## the gas-phase dissociation Nb(NMe2) → Nb + NMe2
ωB97M-V//ωB97X-D3(BJ) results
remark: not checked against measurements
bond dissociation energy at 0 K: 3.35 eV

## HfZrO4 [Pc], vacancy of Hf, an ordered alloy, in its lowest form at each charge
HSE06 results
remark: not checked against measurements
change in formation energy at a hydrostatic volume change of -1.5% (charge -2, Fermi level at the valence band top): 103 meV
change in formation energy at a hydrostatic volume change of +1.5% (charge -2, Fermi level at the valence band top): -115 meV
change in formation energy at -2% biaxial strain in the (001) plane (charge -2, Fermi level at the valence band top): -143 meV
change in formation energy at +2% biaxial strain in the (001) plane (charge -2, Fermi level at the valence band top): -28 meV
change in formation energy at -1% strain under uniaxial stress along [100] (charge -2, Fermi level at the valence band top): -93 meV
change in formation energy at +1% strain under uniaxial stress along [100] (charge -2, Fermi level at the valence band top): 77 meV